DFT results

[PBEsol ΔSCF on r2SCAN+rVV10 geometries] pristine cobalt (0001) substrate, surface Co atom (bonded to 9 Co, and to Cl of the adsorbate; 0.1 Å above the adsorbate-free surface's top heavy atom; one of 4 alike) beside intact adsorbed TaCl5, coverage 1.19 × 10¹⁴ cm⁻² (remark: its lab check passed, but had no case like this; about the mean of a spin-split line): cobalt 2p3/2 core-electron binding energy shift (ΔCEBE) from the same level in the substrate = -0.22 eV